DFT results

Cr23C6 [Fm-3m, #225], Ge atom occupying a Cr lattice site (12-fold site), 1 in every 23 substituted by r2SCAN+rVV10 → substitution energy E_sub -1.22 eV
FeMgCs2H6 [P-3m1, #164] by DFT-PBEsol → V/N 15.9 Å³/atom